DFT results

Crystal; Symmetry; System; Method; Remark; Result; observed
Sc6Tl2O; Fm-3m; (110) surface; r²SCAN; -; electron work function 3.45 eV; -
Ca3ZnZr2Ti2O12; P42; -; r²SCAN; -; computed Eg^dir 3.44 eV; -
Co(10-10) [P63/mmc] on top of NdOBr(001) [P4/nmm]; -; -; r²SCAN+rVV10; this method failed a lab check: work of separation; ideal work of separation (W_sep) 0.500 J/m2; -
Au(111) [Fm-3m] on AlSb(111)A [F-43m], lattice match 2; -; -; r²SCAN+rVV10 with HSE06 band edges; this method failed a lab check: a barrier's change between two metals on one substrate; "φBn 0.949 eV; φBp 0.605 eV"; Au on AlSb: Schottky barrier for electrons 1.03 eV (300 K, n-type, chemically etched surface, I-V), Schottky barrier for holes 0.56 eV (p-type)